Ti2VAlN2 [Imm2] | DFT (PBEsol) | bulk modulus B: 191 GPa
ScGe2TaO6 [Amm2] | PET-MAD-S 1.6+D3(BJ) (machine-learned potential) | bulk modulus B: 109 GPa